Computed values

According to r²SCAN, hexagonal RuTa<sub>2</sub>N<sub>3</sub>(10-10) surface (space group No. 189) (4.4 Å thick film) has a specific surface energy of 3.4 J/m2.
At the r²SCAN level, the (010) surface of HfTiSi (space group Pnma) (9.1 Å film) shows a specific surface energy of 2.3 J/m2.
At the EAM (force field) level, trigonal NiPtCo<sub>2</sub>Fe<sub>2</sub>(10-10) surface (space group No. 164) (14.0 Å thick film) shows a specific surface energy of 2.3 J/m2.
According to WC, the (010) surface of V9W (space group P21/m) (4.2 Å film) (remark: doubtful: it includes the strain energy of another functional's geometry) has a specific surface energy of 2.9 J/m2.
According to r²SCAN, monoclinic ZnCd<sub>5</sub>O<sub>6</sub>(010) surface (space group No. 12) (9.8 Å thick film) has a specific surface energy of 1.4 J/m2.
According to HSE06, monoclinic In<sub>7</sub>Au<sub>2</sub>Sr<sub>3</sub>(100) surface (space group No. 12) (10.0 Å thick film) (remark: doubtful: it includes the strain energy of another functional's geometry) has a specific surface energy of 0.6 J/m2.
At the r²SCAN level, tetragonal Ru<sub>5</sub>V<sub>4</sub>Zr(110) surface (space group No. 123) (8.4 Å thick film) shows a specific surface energy of 2.5 J/m2.
At the mBEEF level, the (101) surface of Pt4NiAu (space group P4/mmm) (10.7 Å film) (remark: doubtful: it includes the strain energy of another functional's geometry) shows a specific surface energy of 1.5 J/m2.